Q: What does r2SCAN meta-GGA give for intergranular diffusion of Cu along the Σ9 (221)[1-10] symmetric tilt boundary in fcc Rh (remark: this method missed its lab check)?
A: The segregation energy from its most stable site in bulk Rh (negative if bound) is -0.13 eV.

Q: What does HSE06 on r²SCAN+rVV10 geometries give for Ga/La co-substituted wurtzite AlN with cation-site fractions of 4.17% Ga and 4.17% La (fully relaxed, one Al44Ga2La2N48 SQS, uniform switching through the layered hexagonal (P6_3/mmc) structure) (remark: not checked against measurements)?
A: The switching barrier is 271.4 meV per formula unit.

Task: estimate the HSE06 ΔSCF on r²SCAN+rVV10 geometries result for a C atom (in CF2; bonded to 2 F, and to O and Si of the surface) of reacted CF2 (inserted into a surface Si-O bond) on F/a-SiO2 at 4.1 F atoms nm⁻² (adsorbed at a surface density of 0.69 × 10¹⁴ per cm²) (remark: not checked against measurements; one small patch, and a learned potential made the glass; the surface is metastable, as it has a lower form; other products may be lower).
Answer: core-level C 1s binding-energy shift (relative to C bonded to 2 F in gaseous CF2) -1.66 eV

Q: What does HSE06 hybrid DFT give for vanadium substituting for Zr in monoclinic zirconium dioxide (charge -1, spin 1, about C1 symmetry, nucleus: O with 2 Zr at 2.03 to 2.05 Å and 1 V at 2.05 Å, 2.05 Å from the atom with the most spin)?
A: The isotropic ¹⁷O hyperfine coupling a is 0.75 MHz, the axial ¹⁷O hyperfine coupling b (A∥ = a + 2b) is 1.02 MHz, the net spin on the atom (in its Voronoi cell) is 0.007 electrons and the net p spin on the atom (in its PAW sphere) is -0.006 electrons.

Task: estimate the HSE06 ΔSCF on r²SCAN+rVV10 geometries result for an O atom (in C3H7O; bonded to C, and to Si of the surface) of reacted acetone (turned into C3H7O (with H from the slab, on Si)) on H-terminated Si(111) (one H per top-layer Si atom) (adsorbed at a surface density of 0.87 × 10¹⁴ per cm²) (remark: not checked against measurements; other products may be lower).
Answer: core-level O 1s binding-energy shift (relative to O bonded to C in gaseous acetone) -1.76 eV

Task: estimate the HSE06 on r²SCAN geometries result for an O atom (bonded to 1 Ga and 2 Zn; to 1 In, 1 Ga and 2 Zn without the defect; 2.96 Å from the defect) at interstitial H (charge -1; as a hydroxyl; nearest metals Ga at 2.4 Å, Zn at 2.6 Å, In at 3.0 Å, Ga at 3.1 Å and Ga at 3.5 Å) in amorphous 1:2:1 indium-gallium-zinc oxide (remark: such values missed their lab check; a learned potential made the glass; it may ionize in a larger cell; metals trap two of the electrons, and in HSE06 such forms are almost never as stable as charge +1; the sign means little, as η is near 1).
Answer: quadrupole coupling C_Q of ¹⁷O 4.82 MHz

Q: What does r²SCAN ΔSCF on r²SCAN+rVV10 geometries give for a C atom (in C4H12NSi; bonded to 3 H and Si, and to Ta of the surface) of reacted SiMe3(NMe2) (split into C4H12NSi (on Ta), CH2 (on Ta) and H (on Ta)) on bare θ-TaN(0001), ending in Ta (adsorbed at a surface density of 1.12 × 10¹⁴ per cm²) (remark: its lab check passed, but had no case like this; the surface is metastable, as it has a lower form; other products may be lower)?
A: The core-level C 1s binding energy (from the Fermi level, calibrated to one measured line) is 283.87 eV.

Q: What does r²SCAN+rVV10//rev-vdW-DF2 give for the reaction HCl* → Cl* + H* on Ni-terminated δ-Ni2Si(100) (axes b < a < c) precovered with 3.8 SiCl per nm² (1.05 nm² cell) (remark: the same calculation in rev-vdW-DF2 missed its lab check on clean surfaces' barriers; the clean surface's value is doubtful)?
A: The energy of the transition state less that on the clean surface, both relative to the gas is -0.18 eV.

Q: What does r²SCAN+rVV10 on rescaled r²SCAN geometries give for one C atom captured by the B monovacancy in zirconium diboride (P6/mmm) (3-fold B-coordinated C, relative to the defect-free host, chemical potentials of diamond and pure B) (remark: not checked against measurements)?
A: The solution energy (without zero-point energy) is 1.79 eV.

Q: What does B3LYP-D4/C-PCM with no outer waters give for [Ce(C2H3O2)2(OH)(H2O)3] (solvent: water) (distorted dodecahedral, doublet, ligand bound by 4 carboxyl O; ligand, in any protonation state: acetate)?
A: The highest harmonic wavenumber is 3841 cm-1.

Q: What does r²SCAN on r²SCAN+rVV10 geometries give for intact adsorbed Hf(OiPr)4 on amorphous Al2O3 with 7.2 OH per nm² (coverage 0.45 per nm²) (remark: one small patch, and a learned potential made the glass; the surface is metastable, as it has a lower form)?
A: The shift of the vacuum level by the adsorbate (relative to the adsorbate-free surface) is -0.22 eV.

Q: What does r²SCAN+rVV10 on rescaled r²SCAN geometries give for interstitial He in platinum (Fm-3m) (in a 1 bar helium atmosphere, barring compound formation) (remark: not checked against measurements; run without spin, though r2SCAN would give the crystal moments)?
A: The log10 of the solubility in He atoms per host atom (100 °C) is -74.8, the log10 of the solubility in He atoms per host atom (400 °C) is -43.9 and the log10 of the solubility in He atoms per host atom (800 °C) is -29.6.

Task: estimate the RPBE ΔSCF on r²SCAN+rVV10 geometries result for a Cl atom (in Cl3Si; bonded to Si, and to W of the surface; one of 2 alike) of the adsorbed product of the step SiCl4 → SiCl3* + Cl* on pristine W(110) (adsorbed at a surface density of 0.88 × 10¹⁴ per cm²) (remark: not checked against measurements; the product may have lower forms).
Answer: core-level Cl 2p3/2 binding-energy shift (relative to Cl bonded to Si in gaseous SiCl4, after adding the adsorbate-free surface's work function) -2.62 eV

Q: What does r²SCAN+rVV10//rev-vdW-DF2 give for Al(N(CH3)2)3Cl on Al/Ru-terminated RuAl(110) (remark: the same calculation in rev-vdW-DF2 missed its lab check; the slab's lower magnetic state isn't used)?
A: The formation energy (against Al(s), CH4(g), NH3(g), HCl(g) and H2(g)) is 1.20 eV.

Q: What does RPBE give for an O vacancy near the HfO2/SiO2/Si0.75Ge0.25(001) interface (Si0.75Ge0.25 strained to Si) (2.6 Å into the amorphous SiO2 from interface 1, the upper (001) face of Si0.75Ge0.25 against SiO2, total charge 0, reaction: among the atoms of Si-Si + a free H atom, a step that breaks Si-H and forms Si-Si and Si-H) (remark: one path at one site in one model; the start was held apart, and is no minimum; not checked against measurements)?
A: The energy of the initial state relative to the neutral site alone and a free H atom is -0.38 eV.

Q: What does r²SCAN+rVV10//rev-vdW-DF2 give for the reaction MoCp(CO)2(NO)* → Mo(cyclo[CCHCHCHCH])(CO)2(NO)* + H* on Mo(110) precovered with 11.4 O per nm² (in-plane cell area 1.75 nm²) (remark: the same calculation in rev-vdW-DF2 missed its lab check on clean surfaces' barriers; the layer rearranges into a higher form than its reference, and a lower one may exist; the layer has a lower arrangement that the search missed)?
A: The activation barrier from the adsorbed reactant is 1.47 eV.

Task: estimate the PBEsol ΔSCF on r²SCAN+rVV10 geometries result for a surface Cu atom (bonded to H and O; 0.8 Å below the adsorbate-free surface's top heavy atom) beside reacted SiH3(NiPr2) (split into C6H16NSi (on Cu and O) and H (on Cu)) on bare Cu2O(111) (coverage 0.81 per nm²) (remark: its lab check passed, but had no case like this; another termination may be more stable; the surface is metastable, as it has a lower form; includes a rearrangement of the slab; its calibration, in a metal, may not carry over; other products may be lower; less sure for a transition metal in a compound).
Answer: core-level Cu 2p3/2 binding energy (from the vacuum level of the adsorbate-free surface, calibrated to one measured line) 937.89 eV

Q: What does TASK give for an O vacancy with added SH near the interface of amorphous HfO2 on amorphous In2O3 (0.6 Å into the a-In2O3 from interface 1) (remark: one site in one model; a metastable level in HSE06; the glass itself may hold the carrier; the passivant doesn't stay bonded at the defect; includes a wider rearrangement of the stack; its depth differs with its charge; the same calculation in HSE06 missed its lab check)?
A: The transition level above valence band of amorphous In2O3 (+5/+4) is 1.41 eV.

Q: What does r2SCAN meta-GGA give for an extra H atom in amorphous Ta50C25N25 (in one cell, at the most stable site, with nearby atoms Ta 1.90, Ta 2.05, Ta 2.15 Å away, without zero-point energy) (remark: not checked against measurements; a cell of the glass isn't fully settled; a learned potential made the glass)?
A: The solution energy at the most stable site (per atom, from H2 gas) is -0.58 eV.

Task: estimate the HSE06 on r²SCAN geometries result for an O atom (bonded to 3 Ga at 1.85 to 1.95 Å) (the lower in coupling of 2 such) in non-crystalline Ga-Zn oxide of metal composition Ga:Zn = 5:1 (pristine, quenched model 8) (remark: such values missed their lab check; a learned potential made the glass).
Answer: quadrupole coupling C_Q of ¹⁷O 5.28 MHz

Q: What does r²SCAN+rVV10 give for perovskite BaZrO3 with 2 Er for Zr and 1 O vacancy in 8 formula units (lowest arrangement found, stress-free, space group Pmm2) (remark: not checked against measurements)?
A: The mean bond length of Ba is 2.942 Å, the shortest bond of Ba is 2.763 Å, the effective coordination number of Ba is 10.8, the largest displacement of Ba from its ideal site is 0.11 Å, the mean bond length of Zr is 2.104 Å and the shortest bond of Zr is 2.074 Å.

Task: estimate the transition-state theory on r²SCAN+rVV10 result for the reaction Hf-N + H2 → Hf-H + H-N of one molecule with one Hf-N bond in amorphous Hf2Si2O5N2 (at one 2.22 Å bond picked as typical, with the attacked Hf bonded to 3 O and 4 N, and the leaving N to 4 Hf at angles of 94°, 112° and 113° to the bond) (remark: not checked against measurements; a learned potential made the glass; other bonds change too; may be several orders of magnitude too high; the search is unsure in glasses with a metal; the attacked bond doesn't fully break; includes a lasting rearrangement of the glass; no tunnelling or back reaction).
Answer: log10 of the rate per bond in s⁻¹ (in equilibrium with the gas at 1 bar, 25 °C) -23.6

Task: estimate the r2SCAN meta-GGA result for Rh substituting for Si in zinc-blende Ge0.5Si0.5 (ordered model, charge q = 0, spin moment 1 μB) (remark: rough, as its electronic state depends on the k-points).
Answer: distance from Rh to Ge (the 3 nearest Ge) 2.38 Å, stretching force constant between Rh and Ge (the 3 nearest Ge) 8.6 eV/Å², distance from Rh to Ge (the 4th nearest Ge) 2.39 Å and stretching force constant between Rh and Ge (the 4th nearest Ge) 8.3 eV/Å²

Q: What does RPBE//rev-vdW-DF2 give for the reaction Ru(chd)(CO)3* → Ru(cyclo[CH2CHCHCHCHCH])(CO)3* + H* on Ru(10-15) (chd: 1,3-cyclohexadiene) (remark: this method puts whole depositions too far uphill; an adsorbate's ring lies on the surface, and has nearly left its metal)?
A: The reaction energy (each species adsorbed separately) is -0.21 eV.